1. tetragonal MoSi₂ (No. 139), Moᵢ defect: r2SCAN meta-GGA (remark: this method missed its lab check on diffusion in compounds; its lowest form is Mo on Si's site plus Si interstitial; a lower path may exist; may not be converged with the cell's size) activation energy for diffusion in the basal plane (formation + migration), stoichiometric crystal at 300 °C 10.12 eV, activation energy for diffusion along c (formation + migration), stoichiometric crystal at 300 °C 11.58 eV
2. tetragonal Si₂W (No. 139), V_Si defect: RPBE (remark: the same calculation in r2SCAN missed its lab check on diffusion in compounds; may not be converged with the cell's size) activation energy for diffusion in the basal plane (formation + migration), stoichiometric crystal at 300 °C 2.34 eV, activation energy for diffusion along c (formation + migration), stoichiometric crystal at 300 °C 2.84 eV